Compound	Space group	Case	Method	Remark	Result
NbVB	I4/mmm	-	r²SCAN	-	density of states N(E) averaged over approximately E$_{F}$ ± 0.2 eV 0.442 states/eV per atom
Y$_{3}$Ni$_{2}$Si$_{2}$	Immm	(010) slab, 4.1 Å thin film	LDA	-	density of states N(E) averaged over approximately E$_{F}$ ± 0.2 eV 0.975 states/eV per atom
YCuSi$_{3}$	P2/m	(110) slab, 8.4 Å thin film	OFR2	-	density of states N(E) averaged over approximately E$_{F}$ ± 0.2 eV 0.233 states/eV per atom
Hf$_{3}$IrAu$_{2}$Al$_{3}$	P$\bar{6}$2m	-	GGA-PBEsol	-	density of states N(E) averaged over approximately E$_{F}$ ± 0.2 eV 0.497 states/eV per atom; Voigt–Reuss–Hill shear modulus 74.79 GPa; Hill-averaged Young's modulus 194.4 GPa; c$_{11}$ 240.5 GPa; c$_{12}$ 105.7 GPa; c$_{13}$ 132.1 GPa
Ni3Sb	I4/mmm	(100) surface, 3.7 Å film	HSE	-	density of states N(E) averaged over approximately E$_{F}$ ± 0.2 eV 0.463 states/eV per atom
PdAg$_{8}$	I4/mmm	(110) slab, 12.1 Å thin film	HSE	-	density of states N(E) averaged over approximately E$_{F}$ ± 0.2 eV 0.199 states/eV per atom
Ce$_{2}$O$_{2}$S	P$\bar{3}$m1	-	MS0	-	density of states N(E) averaged over approximately E$_{F}$ ± 0.2 eV 0.492 states/eV per atom; DOS spin polarization near E$_{F}$ 99.98 %; maximum atom-resolved spin moment 0.857 μB
Ru2Co3	Immm	(001) surface, 12.6 Å film	HSE	doubtful: the run may have ended in a false, metastable or unconverged electronic or spin state	density of states N(E) averaged over approximately E$_{F}$ ± 0.2 eV 0.412 states/eV per atom; DOS spin polarization near E$_{F}$ -24.45 %
Ni$_{4}$CuAl$_{3}$	P4/mmm	(110) slab, 6.1 Å thin film	HSE	-	density of states N(E) averaged over approximately E$_{F}$ ± 0.2 eV 0.364 states/eV per atom
BaPdZnSb2	P4/nmm	(110) surface, 7.1 Å film	vdW-DF2	-	density of states N(E) averaged over approximately E$_{F}$ ± 0.2 eV 0.472 states/eV per atom
AuCu$_{3}$Al$_{2}$	I4$_{1}$/amd	(001) slab, 5.7 Å thin film	r²SCAN	doubtful	density of states N(E) averaged over approximately E$_{F}$ ± 0.2 eV 0.262 states/eV per atom
Nb$_{3}$Se$_{2}$	I4/mmm	two-dimensional (2D) nanosheet, 3 layers thick	r2SCAN+D3(BJ)	-	density of states N(E) averaged over approximately E$_{F}$ ± 0.2 eV 0.363 states/eV per atom
TaRuSi	Pnma	(010) surface, 7.7 Å film	BEEF-vdW	-	density of states N(E) averaged over approximately E$_{F}$ ± 0.2 eV 0.881 states/eV per atom
TiMo$_{2}$Al$_{2}$	-	(100) slab, thickness ≈ 10 Å, indices referred to the ordered cell, Ge substituted for the outermost Al	BEEF-vdW	-	density of states N(E) averaged over approximately E$_{F}$ ± 0.2 eV 0.780 states/eV per atom
Pd	Fm$\bar{3}$m	(311) slab, 10.5 Å thin film	r²SCAN	-	density of states N(E) averaged over approximately E$_{F}$ ± 0.2 eV 2.044 states/eV per atom
La$_{2}$Rh$_{3}$Zn	P6$_{3}$/mmc	(10$\bar{1}$0) slab, 9.6 Å thin film	r2SCAN+SOC	-	density of states N(E) averaged over approximately E$_{F}$ ± 0.2 eV 0.661 states/eV per atom
Au$_{2}$ZnAl$_{2}$	Pmmn	-	GGA-PBEsol	-	density of states N(E) averaged over approximately E$_{F}$ ± 0.2 eV 0.233 states/eV per atom; Voigt–Reuss–Hill shear modulus 34.65 GPa; Hill-averaged Young's modulus 94.83 GPa; isotropic Poisson ratio (VRH) 0.368; polycrystalline longitudinal elastic wave velocity v$_{l}$ 4.076 km s⁻¹; transverse acoustic velocity v$_{T}$ in polycrystalline form 1.861 km s⁻¹
SrLaGe$_{4}$	I$\bar{4}$m2	(100) slab, 6.7 Å thin film	HSE	-	density of states N(E) averaged over approximately E$_{F}$ ± 0.2 eV 0.378 states/eV per atom
U$_{2}$O$_{2}$Te	I4/mmm	-	HISS	doubtful	density of states N(E) averaged over approximately E$_{F}$ ± 0.2 eV 0.806 states/eV per atom; DOS spin polarization near E$_{F}$ 98.30 %
Ta$_{4}$Mo$_{3}$	C2/m	(100) slab, 15.2 Å thin film	r²SCAN	-	density of states N(E) averaged over approximately E$_{F}$ ± 0.2 eV 0.732 states/eV per atom
Rh$_{5}$Ni	-	(110) slab, ~8 Å thick ({100} of the parent cubic lattice)	HSE	-	density of states N(E) averaged over approximately E$_{F}$ ± 0.2 eV 1.499 states/eV per atom
MgLaNi$_{2}$P$_{2}$	P$\bar{3}$m1	(11$\bar{2}$0) slab, 4.0 Å thin film	r2SCAN+rVV10	-	density of states N(E) averaged over approximately E$_{F}$ ± 0.2 eV 0.517 states/eV per atom
ZrTiZnGa	I-4m2	-	HISS+SOC	-	density of states N(E) averaged over approximately E$_{F}$ ± 0.2 eV 0.469 states/eV per atom; Fermi velocity averaged over the Fermi surface 4.103 10⁵ m/s
Mg$_{3}$Y$_{3}$PtSi$_{2}$	P$\bar{6}$2m	-	r2SCAN+SOC	-	density of states N(E) averaged over approximately E$_{F}$ ± 0.2 eV 0.336 states/eV per atom